| compound | space group | method | result |
|---|---|---|---|
| PtNiLa2N | P4/mmm | r2SCAN | nickel site moment 0.36 μB; nitrogen site moment 0.12 μB |
| GaIn2CeCl6 | P21/c | r2SCAN+U | cerium site moment 0.99 μB |